Calculated properties

When Ca2P2Se6 (P2_1/c) is calculated with r²SCAN, the mass per unit volume is 4.04 g cm⁻³, the energy relative to competing phases is -83 meV atom⁻¹ and the energy of cohesion is 3.67 eV per atom.